bare anatase TiO2(101), F atom (bonded to Xe, and to Ti of the surface) of intact adsorbed XeF2, coverage 0.86 per nm² / r2SCAN+rVV10 (remark: at best metastable, as a reacted form is lower) / bond length d(F-Xe): 2.07 Å / fluorine–titanium bond distance to the surface: 2.17 Å / height along the surface normal, measured from the adsorbate-free slab's topmost heavy atom: 1.3 Å